Simulation summary

| compound | case | functional | remark | transition-state energy relative to the isolated neutral site and gas-phase HF [eV] |
|---|---|---|---|---|
| intact Si–O bond near the interface between HfO₂ and Si(001) | 0.4 Å into the Si from interface 1, the upper (001) face of Si against HfO2, total charge 0, reaction: among the atoms of Si-O + HF, a step that breaks Si-O, Hf-O, O-Hf, O-H, Hf-F, Hf-O, O-Hf, Hf-O and Hf-F and forms Si-F, O-H, O-Hf, O-Hf, Hf-O, Hf-O and O-Hf | HSE | one path at one site in one model; a more direct path may be much lower; may include a change elsewhere in the stack; not checked against measurements | 1.93 |